First-principles data

Q: What does DFT-PBEsol give for Sc₃TiIr₄ (P4/mmm)?
A: The bulk modulus is 188 GPa.

Q: What does DFT-PBEsol give for Ag₃Cu (R-3m)?
A: The bulk modulus is 127 GPa.

Q: What does PET-MAD-S 1.6 (machine-learned potential) give for CaMg2CdTe2Se2 (I4/mmm)?
A: The bulk modulus is 52 GPa.

Q: What does PET-MAD-S 1.6 (machine-learned potential) give for BeZn₃Se₄ (P-43m)?
A: The bulk modulus is 64 GPa.

Task: estimate the DFT-PBEsol result for ScZrNi₄Al₂ (P-6m2).
Answer: bulk modulus 145 GPa

Q: What does PET-OMAD-S (machine-learned potential) give for Sr₅Ca₂ (C2/m)?
A: The bulk modulus is 13 GPa.

Q: What does PET-OMAD-S (machine-learned potential) give for NbMoWPt₂Si₆ (Cm)?
A: The bulk modulus is 194 GPa.

Task: estimate the PET-MAD-S 1.6 (machine-learned potential) result for Sc₄C₂Bi (R-3m).
Answer: bulk modulus 68 GPa

Task: estimate the PET-OMat-S+D3(BJ) (machine-learned potential) result for Ba₂AuAs (Immm).
Answer: bulk modulus 38 GPa

Q: What does DFT-r2SCAN give for BaAlP2O8 (P-3m1)?
A: The bulk modulus is 84 GPa.

Q: What does MACE-MPA-0 (machine-learned potential) give for InGa4As2Sb3 (I-4m2)?
A: The bulk modulus is 48 GPa.

Task: estimate the DFT (LDA) result for Ca₂HgI₄ (R-3m).
Answer: bulk modulus 16 GPa

Q: What does DFT-PBEsol give for ZrTi3B2 (Cm)?
A: The bulk modulus is 149 GPa.

Task: estimate the DFT-HSE06 result for Cs2CdNiF6 (Fm-3m) (remark: not the ground state).
Answer: bulk modulus 67 GPa

Task: estimate the DFT-PBEsol result for SrO₃ (Aea2).
Answer: bulk modulus 64 GPa

Task: estimate the PET-OMat-S (machine-learned potential) result for Lu₃NiGa₂InGe₂ (Amm2).
Answer: bulk modulus 76 GPa

Q: What does SevenNet-0 (machine-learned potential) give for Ti₅VPb₂O (Cm)?
A: The bulk modulus is 103 GPa.

Q: What does SevenNet-l3i5 (machine-learned potential) give for LiBrF4 (I-4)?
A: The bulk modulus is 5 GPa.

Q: What does PET-OMat-S+D3(BJ) (machine-learned potential) give for SbSeS (Cm)?
A: The bulk modulus is 32 GPa.

Task: estimate the DFT-PBEsol result for Mg3PdAu (Cmcm).
Answer: bulk modulus 74 GPa

Task: estimate the MACE-MPA-0 (machine-learned potential) result for Zr2TiRe8Al (P3m1).
Answer: bulk modulus 274 GPa

Q: What does DFT-r2SCAN give for FeIr₅In₄ (P4/mmm)?
A: The bulk modulus is 205 GPa.

Task: estimate the PET-OMat-S (machine-learned potential) result for LaPtGeSi (P2₁/m).
Answer: bulk modulus 102 GPa

Task: estimate the PET-MAD-S 1.6 (machine-learned potential) result for CaMg2CdTe3Se (Immm).
Answer: bulk modulus 48 GPa

Task: estimate the DFT-r2SCAN result for Sc₆Pd₂GaSn₃ (I4mm).
Answer: bulk modulus 79 GPa

Task: estimate the DFT-PBEsol result for Ni2CuAl2 (P3m1).
Answer: bulk modulus 147 GPa

Task: estimate the DFT-PBEsol result for SrPdMnGe₂ (I-4m2).
Answer: bulk modulus 79 GPa

Q: What does PBEsol+D3 give for Ba₂MgS₂I₂ (I4/mmm)?
A: The bulk modulus is 43 GPa.

Task: estimate the DFT-r2SCAN result for BaSrCaPbSe4 (P2/m).
Answer: bulk modulus 46 GPa

Task: estimate the rVV10 result for CrPd₂O₆ (C2/m).
Answer: bulk modulus 77 GPa

Task: estimate the PET-OMAD-S (machine-learned potential) result for Sc₄PdIn₃ (P4/mmm).
Answer: bulk modulus 76 GPa

Task: estimate the DFT-r2SCAN result for Lu₃Au₅ (P-62m).
Answer: bulk modulus 110 GPa